Calculated properties

Sc3Zr in C2/m, Ti substituting for Sc (site 1 of 3), 1 in 24
functional: r2SCAN+SOC
remark: doubtful: it includes the strain energy of another functional's geometry
substitutional energy: 0.20 eV

CHgN2 in P21/c, no. 14, As substituting for N (As_N) (3-fold site), 1 of 16 replaced
functional: HSE06
remark: doubtful: it includes the strain energy of another functional's geometry
substitutional energy: 0.04 eV

AgO8Pd6Y in Pm-3, no. 200, F substituting for O (F_O), 1 of 16 replaced
functional: HSE06
remark: doubtful: it includes the strain energy of another functional's geometry
substitutional energy: 0.16 eV

Mo3WZr2 in R-3m, no. 166, Ti substituting for W (Ti_W), 1 of 4 replaced
functional: PBEsol
substitutional energy: -0.04 eV

Al3As2InP2 in Cm, no. 8, Sb substituting for P (Sb_P) (next to 3 Al and 1 In), 1 of 8 replaced
functional: r2SCAN
substitutional energy: 1.05 eV

C4Hf8N in R-3m, no. 166, O substituting for C (O_C) (site 1 of 2), 1 of 8 replaced
functional: r2SCAN+D3(BJ)-ATM
remark: doubtful: it includes the strain energy of another functional's geometry
substitutional energy: -3.38 eV

AlGa7N6P2 in Cm, no. 8, C substituting for P (C_P) (next to 1 Al and 3 Ga), 1 of 4 replaced
functional: PET-OMat-S+D3(BJ) (machine-learned potential)
substitutional energy: 1.13 eV

Lu2O3 in R-3c, no. 167, S substituting for O (S_O), 1 of 18 replaced
functional: SevenNet-l3i5+D3(BJ) (machine-learned potential)
substitutional energy: 3.47 eV

CoNi2Sb in P4/mmm, no. 123, Pb substituting for Sb (Pb_Sb), 1 of 8 replaced
functional: HSE06
substitutional energy: 1.42 eV

TiAl3-type InPd3 in I4/mmm, no. 139, Cu substituting for Pd (Cu_Pd) (site 1 of 2), 1 of 24 replaced
functional: PBEsol
substitutional energy: 0.09 eV

4Hc-TaSe2 in P63mc, Hf substituting for Ta (site 1 of 2), 1 in 16
functional: PET-MAD-S 1.6 (machine-learned potential)
remark: doubtful: it includes the strain energy of another functional's geometry
substitutional energy: -0.89 eV

FeMg2Rh4Zr in P4/mmm, no. 123, In substituting for Mg (In_Mg) (site 2 of 2), 1 of 8 replaced
functional: optB88-vdW
remark: doubtful: it includes the strain energy of another functional's geometry
substitutional energy: 0.22 eV

SSe3W2 in P3m1, no. 156, Mo substituting for W (Mo_W) (site 4 of 4), 1 of 12 replaced
functional: rVV10
substitutional energy: -0.41 eV

Sc2S3 in Fddd, Mo substituting for Sc (site 1 of 2), 1 in 16
functional: r2SCAN
substitutional energy: 4.00 eV

Mg4Pd2Sr in P42/mnm, no. 136, Au substituting for Pd (Au_Pd), 1 of 8 replaced
functional: LDA
remark: doubtful: it includes the strain energy of another functional's geometry
substitutional energy: -0.22 eV

delafossite CoO2Pd, Hf substituting for Co (Hf_Co), 1 of 7 replaced
functional: r2SCAN
remark: doubtful
substitutional energy: -4.77 eV